Computed values

At the r2SCAN shifted to the HSE06 gap level, Li₃N₂H₁₆B₃ in P2₁ shows a long-wavelength index of refraction of 1.55, an ion-clamped dielectric constant of 2.39, an index of refraction at 589 nm of 1.56, a Δn(λ → ∞) of 0.018, a 589 nm birefringence of 0.019 and an Abbe coefficient of 54.
According to r2SCAN+rVV10 shifted to the HSE06 gap, Mg2Ga2Se2S3 in P-3m1 has a long-wavelength index of refraction of 2.39, an ion-clamped dielectric constant of 5.69, an index of refraction at 589 nm of 2.51, a Δn(λ → ∞) of 0.042, a 589 nm birefringence of 0.044 and a photon energy hν at the 1 per micron onset of direct absorption of 2.95 eV.
According to r2SCAN+rVV10 shifted to the HSE06 gap, C₁₂H₈Cl₂MnN₄ in P2₁/c has a long-wavelength index of refraction of 1.79, an ion-clamped dielectric constant of 3.20, an index of refraction at 589 nm of 1.83, a Δn(λ → ∞) of 0.395, a 589 nm birefringence of 0.434 and an Abbe coefficient of 25.
At the r2SCAN+rVV10 shifted to the HSE06 gap level, MoSe₃SBr in P1̄ shows a long-wavelength index of refraction of 2.98, an ion-clamped dielectric constant of 8.85, an index of refraction at 589 nm of 3.48, a Δn(λ → ∞) of 0.516, a 589 nm birefringence of 0.816 and a photon energy hν at the 1 per micron onset of direct absorption of 2.22 eV.
According to r2SCAN shifted to the HSE06 gap, CaHgSiO₄·H₂O in Cc has a long-wavelength index of refraction of 1.77, an ion-clamped dielectric constant of 3.14, an index of refraction at 589 nm of 1.80, a Δn(λ → ∞) of 0.090, a 589 nm birefringence of 0.102 and an Abbe coefficient of 35.
At the r2SCAN shifted to the HSE06 gap level, BiYCa₂O₆ in R3̄ shows a long-wavelength index of refraction of 1.97, an ion-clamped dielectric constant of 3.86, an index of refraction at 589 nm of 2.02, a Δn(λ → ∞) of 0.001, a 589 nm birefringence of 0.005 and an Abbe coefficient of 24.
At the r2SCAN+rVV10 shifted to the HSE06 gap level, C₇H₅AgN₄ in P2₁/c shows a long-wavelength index of refraction of 1.89, an ion-clamped dielectric constant of 3.57, an index of refraction at 589 nm of 1.94, a Δn(λ → ∞) of 0.413, a 589 nm birefringence of 0.464 and an Abbe coefficient of 22.
At the r2SCAN+rVV10 shifted to the HSE06 gap level, C₁₅H₁₂O₅ in P1̄ shows a long-wavelength index of refraction of 1.87, an ion-clamped dielectric constant of 3.48, an index of refraction at 589 nm of 1.96, a Δn(λ → ∞) of 0.561, a 589 nm birefringence of 0.695 and an Abbe coefficient of 10.
At the r2SCAN shifted to the HSE06 gap level, YbReN3 in C2/c shows a long-wavelength index of refraction of 4.32, an ion-clamped dielectric constant of 18.7, an index of refraction at 589 nm of 2.31, a Δn(λ → ∞) of 0.185, a 589 nm birefringence of 0.672 and a photon energy hν at the 1 per micron onset of direct absorption of 0.81 eV.
At the r2SCAN+rVV10 shifted to the HSE06 gap level, C₆H₁₆N₂O₇P₂Zn in P1̄ shows a long-wavelength index of refraction of 1.62, an ion-clamped dielectric constant of 2.62, an index of refraction at 589 nm of 1.63, a Δn(λ → ∞) of 0.018, a 589 nm birefringence of 0.019 and an Abbe coefficient of 73.
According to r2SCAN shifted to the HSE06 gap, Ge3Si13 in P1 has a long-wavelength index of refraction of 3.39, an ion-clamped dielectric constant of 11.5, an index of refraction at 589 nm of 3.86, a Δn(λ → ∞) of 0.001, a 589 nm birefringence of 0.007 and a photon energy hν at the 1 per micron onset of direct absorption of 2.63 eV.
At the r2SCAN+rVV10 shifted to the HSE06 gap level, NpAg₂CaCl₈ in P2/m shows a long-wavelength index of refraction of 1.92, an ion-clamped dielectric constant of 3.70, an index of refraction at 589 nm of 2.12, a Δn(λ → ∞) of 0.094, a 589 nm birefringence of 0.373 and a photon energy hν at the 1 per micron onset of direct absorption of 2.17 eV.
According to r2SCAN shifted to the HSE06 gap, CuTm₃SiS₇ in P6₃ has a long-wavelength index of refraction of 2.57, an ion-clamped dielectric constant of 6.59, an index of refraction at 589 nm of 2.71, a Δn(λ → ∞) of 0.059, a 589 nm birefringence of 0.077 and an Abbe coefficient of 15.
According to r2SCAN+rVV10 shifted to the HSE06 gap, GaRb₂CsAs₂ in Ibam has a long-wavelength index of refraction of 2.69, an ion-clamped dielectric constant of 7.21, an index of refraction at 589 nm of 2.95, a Δn(λ → ∞) of 0.203, a 589 nm birefringence of 0.463 and a photon energy hν at the 1 per micron onset of direct absorption of 1.18 eV.
According to r2SCAN+U shifted to the HSE06 gap, Pd₃Mn₂O₈ in C2/m has a long-wavelength index of refraction of 2.83, an ion-clamped dielectric constant of 8.00, an index of refraction at 589 nm of 3.52, a Δn(λ → ∞) of 0.138, a 589 nm birefringence of 0.525 and a photon energy hν at the 1 per micron onset of direct absorption of 2.16 eV.
According to r2SCAN+rVV10 shifted to the HSE06 gap, C₁₂H₁₄N₄S₂ in P1̄ has a long-wavelength index of refraction of 1.80, an ion-clamped dielectric constant of 3.22, an index of refraction at 589 nm of 1.84, a Δn(λ → ∞) of 0.411, a 589 nm birefringence of 0.467 and an Abbe coefficient of 23.
According to r2SCAN+rVV10 shifted to the HSE06 gap, SnBeNa₂Cl₆ in R3 has a long-wavelength index of refraction of 1.76, an ion-clamped dielectric constant of 3.11, an index of refraction at 589 nm of 1.80, a Δn(λ → ∞) of 0.054, a 589 nm birefringence of 0.059 and an Abbe coefficient of 26.
According to r2SCAN shifted to the HSE06 gap + spin-orbit coupling, Pb2YTaO6 in C2/m has a long-wavelength index of refraction of 2.38, an ion-clamped dielectric constant of 5.68, an index of refraction at 589 nm of 2.50, a Δn(λ → ∞) of 0.040, a 589 nm birefringence of 0.058 and an Abbe coefficient of 16.
At the r2SCAN+U shifted to the HSE06 gap level, Ni2P3O10 in P21/m shows a long-wavelength index of refraction of 2.28, an ion-clamped dielectric constant of 5.19, an index of refraction at 589 nm of 1.33, a Δn(λ → ∞) of 0.759, a 589 nm birefringence of 0.764 and a photon energy hν at the 1 per micron onset of direct absorption of 1.21 eV.
At the r2SCAN+rVV10 shifted to the HSE06 gap level, Sc₄Y₂Te₉ in P3̄c1 shows a long-wavelength index of refraction of 3.12, an ion-clamped dielectric constant of 9.73, an index of refraction at 589 nm of 4.21, a Δn(λ → ∞) of 0.086, a 589 nm birefringence of 0.210 and a photon energy hν at the 1 per micron onset of direct absorption of 1.47 eV.
At the r2SCAN+rVV10 shifted to the HSE06 gap level, GdBr2Cl in C2/m shows a long-wavelength index of refraction of 1.78, an ion-clamped dielectric constant of 3.17, an index of refraction at 589 nm of 1.81, a Δn(λ → ∞) of 0.049, a 589 nm birefringence of 0.054 and an Abbe coefficient of 36.
At the r2SCAN shifted to the HSE06 gap level, CdZn4O5 in I-4m2 shows a long-wavelength index of refraction of 2.06, an ion-clamped dielectric constant of 4.25, an index of refraction at 589 nm of 2.36, a Δn(λ → ∞) of 0.020, a 589 nm birefringence of 0.086 and a photon energy hν at the 1 per micron onset of direct absorption of 1.90 eV.
According to r2SCAN+U shifted to the HSE06 gap, NiPbBaF₆ in P3 has a long-wavelength index of refraction of 1.69, an ion-clamped dielectric constant of 2.86, an index of refraction at 589 nm of 1.71, a Δn(λ → ∞) of 0.023, a 589 nm birefringence of 0.025 and an Abbe coefficient of 52.
At the r2SCAN+rVV10 shifted to the HSE06 gap level, K2AgLaCl6 in P21/c shows a long-wavelength index of refraction of 1.71, an ion-clamped dielectric constant of 2.94, an index of refraction at 589 nm of 1.74, a Δn(λ → ∞) of 0.011, a 589 nm birefringence of 0.012 and an Abbe coefficient of 40.
According to r2SCAN shifted to the HSE06 gap, NpBa₂CsO₅ in Immm has a long-wavelength index of refraction of 1.90, an ion-clamped dielectric constant of 3.62, an index of refraction at 589 nm of 1.94, a Δn(λ → ∞) of 0.089, a 589 nm birefringence of 0.093 and an Abbe coefficient of 34.
According to r2SCAN shifted to the HSE06 gap, CdS₂O₄As₂F₁₂ in Fdd2 has a long-wavelength index of refraction of 1.54, an ion-clamped dielectric constant of 2.38, an index of refraction at 589 nm of 1.56, a Δn(λ → ∞) of 0.056, a 589 nm birefringence of 0.061 and an Abbe coefficient of 50.
At the r2SCAN+U shifted to the HSE06 gap level, CoCaGe₂O₆ in C2/c shows a long-wavelength index of refraction of 1.84, an ion-clamped dielectric constant of 3.40, an index of refraction at 589 nm of 1.88, a Δn(λ → ∞) of 0.050, a 589 nm birefringence of 0.053 and an Abbe coefficient of 38.
At the r2SCAN shifted to the HSE06 gap level, BeNa₂GeS₄ in I4̄ shows a long-wavelength index of refraction of 2.14, an ion-clamped dielectric constant of 4.58, an index of refraction at 589 nm of 2.23, a Δn(λ → ∞) of 0.056, a 589 nm birefringence of 0.057 and an Abbe coefficient of 19.
According to r2SCAN shifted to the HSE06 gap, Os₂Bi₅O₁₂ in C2/m has a long-wavelength index of refraction of 2.88, an ion-clamped dielectric constant of 8.29, an index of refraction at 589 nm of 2.29, a Δn(λ → ∞) of 0.590, a 589 nm birefringence of 0.827 and a photon energy hν at the 1 per micron onset of direct absorption of 1.02 eV.
According to r2SCAN+rVV10 shifted to the HSE06 gap, C₁₅H₁₆N₄O in P1̄ has a long-wavelength index of refraction of 1.79, an ion-clamped dielectric constant of 3.20, an index of refraction at 589 nm of 1.85, a Δn(λ → ∞) of 0.416, a 589 nm birefringence of 0.486 and an Abbe coefficient of 18.
According to r2SCAN+rVV10 shifted to the HSE06 gap, SrSb₂Se₄ in Cmcm has a long-wavelength index of refraction of 4.17, an ion-clamped dielectric constant of 17.4, an index of refraction at 589 nm of 4.43, a Δn(λ → ∞) of 0.671, a 589 nm birefringence of 0.896 and a photon energy hν at the 1 per micron onset of direct absorption of 0.75 eV.
At the r2SCAN shifted to the HSE06 gap level, K₂Zn₃Se₄O₁₂ in C2/c shows a long-wavelength index of refraction of 1.74, an ion-clamped dielectric constant of 3.04, an index of refraction at 589 nm of 1.77, a Δn(λ → ∞) of 0.101, a 589 nm birefringence of 0.108 and an Abbe coefficient of 38.